Computed values

Formula & Space group & System & Functional & Remark & Result & measured \\
\hline
Co4Hf4Si7 & I4/mmm & +2% biaxial strain in the (001) plane & PBE & - & V/N 14.3 Å3/atom & - \\
ordered MgSn$_{0.5}$Si$_{0.5}$N$_{2}$ & I$\bar{4}$ & - & PET-OMat-S+D3(BJ) (machine-learned potential) & - & single-crystal elastic constant C44 120.8 GPa & - \\
ε-Lu$_{2}$S$_{3}$ & - & uniaxial strain ε = +1% along [11$\bar{2}$0] & PBEsol & - & lattice constant a 6.663 Å; unit cell dimension c 17.96 Å; density ρ 6.391 g/cm³; average nearest-neighbor distance 2.629 Å; shortest Lu–neighbor distance in the first coordination shell 2.629 Å; longest Lu–neighbour distance in the first coordination sphere 2.703 Å & unstrained Lu2S3 (corundum, R-3c): density = 6.26 g/cm³; unstrained Lu2S3 (ε, Al2O3 structure, R-3c): a = 6.722, c = 18.16 Å \\
B$_{3}$N$_{2}$P & Imm2 & uniaxial strain ε = +0.8% along [100] & GFN1-xTB (tight binding) & - & electron band mass 0.65 mₑ & - \\
ordered ThSbSe$_{0.5}$S$_{0.5}$ & P2$_{1}$/m & under 3 GPa & PBEsol & - & density of states N(E) averaged over approximately E$_{F}$ ± 0.4 eV 0.569 states/eV per atom & - \\
ReW2O9 & P-3m1 & - & LDA & - & lattice constant a 5.342 Å; unit cell dimension c 6.540 Å; density ρ 7.170 g/cm³; average nearest-neighbor distance 1.877 Å; shortest Re–neighbor distance in the first coordination shell 1.871 Å; longest Re–neighbour distance in the first coordination sphere 1.871 Å & - \\
ordered Mg$_{0.5}$Cd$_{0.5}$S & P3m1 & - & WC & - & V/N 23.7 Å3/atom & - \\
ordered W$_{0.5}$Mo$_{0.5}$N & P3m1 & ε$_{biax}$ = +2% in the (10$\bar{1}$0) plane & rVV10 & doubtful & Fermi velocity averaged over the Fermi surface 3.371 10⁵ m/s & - \\
FeCo3Ni & Cm & -2.25% biaxial strain in the (001) plane, other dimensions held & PBEsol & - & magnetic moment per atom 1.55 μB per atom & - \\
CsLaSi4 & Pmmm & - & PBE & - & density of states N(E) averaged over approximately E$_{F}$ ± 0.2 eV 0.296 states/eV per atom & - \\
WC-type NbN & - & ε$_{biax}$ = -2.4% in the (10$\bar{1}$0) plane & r2SCAN & - & lowest zone-center optical phonon frequency (negative if imaginary) 550.6 cm-1 & - \\
Cu3SSe2 & P3m1 & - & r2SCAN & doubtful: it includes the strain energy of another functional's geometry & enthalpy of formation -0.22 eV/atom & - \\
PbSi$_{5}$C$_{5}$Sn & P3 & - & PET-OMat-S (machine-learned potential) & - & Hill-averaged shear modulus G$_{H}$ 102.2 GPa; polycrystalline Young's modulus (Hill) 247.1 GPa; single-crystal elastic constant C11 286.3 GPa; single-crystal elastic constant C12 79.44 GPa; single-crystal elastic constant C13 55.16 GPa; single-crystal elastic constant C33 321.0 GPa & - \\
AlN & - & ε$_{biax}$ = -0.75% in the (0001) plane & PBE & - & strain energy 1.772 meV atom⁻¹; mean in-plane normal stress in the tension-positive convention -3.476 GPa & - \\
Mo$_{2}$C & Fd$\bar{3}$m & - & PBEsol & - & enthalpy of formation -0.14 eV/atom & Mo2C (phase not stated): formation enthalpy = -45.56 kJ/mol (298 K) \\
GeSi$_{2}$N$_{4}$ & P2$_{1}$/m & ε$_{biax}$ = -0.8% in the (001) plane & PBE & - & electron band mass 0.43 mₑ & - \\